Simulation summary

Pt substituting for C in 3C-CSi (charge +1, 1 unpaired electron) was studied in r2SCAN + T-matrix (remark: not checked against measurements; the defect's scattering is probably a little low; a charged defect's resonance can depend on the cell's size; leaves out scattering by the defect's spin or reorientation), where its lowest phonon scattering resonance frequency (sharp or broad) from phase-shift analysis equals 2.6 THz.